Simulation summary

CsRbV2N4 (space group F-43m); r²SCAN; volume 17.7 A^3/atom
trigonal tin bismuth sulfide SnBi₄S₇ (space group P3̄m1, No. 164), uniaxial strain ε = -2.4% along [112̄0]; vdW-DF2; volume 28.6 A^3/atom
orthorhombic CuGaSeTe (space group I2₁2₁2₁, No. 24), ε_biax = +0.8% in the (100) plane; PET-OMat-S+D3(BJ) (machine-learned potential); volume 24.4 A^3/atom
CdI2-type NiO₂, uniaxial strain ε = +1.5% along [11̄00]; r2SCAN+D3(BJ); volume 9.8 A^3/atom
rhombohedral barium nickel silicide BaNi₂Si (space group R3̄m, No. 166); r²SCAN; volume 19.7 A^3/atom
hexagonal NaAlAsH (space group P6₃mc, No. 186); LDA; volume 17.8 A^3/atom
tetragonal ordered Hf₀.₅Zr₀.₅O₂ (space group I4₁/a, No. 88); GGA-PBEsol; volume 11.0 A^3/atom
rhombohedral ordered Mg₀.₂Cd₀.₈Se (space group R3m, No. 160); PET-MAD-S 1.6 (machine-learned potential); volume 28.3 A^3/atom